DFT results

Within hybrid DFT (HSE06), In2AlGa3As6 (P1) (on the lattice of In2AlGa3P6) is found to have a calculated band gap of 1.86 eV.
Within revTPSS, Na2GeCl4 (Cmmm) is found to have an energy of formation of -1.41 eV/atom.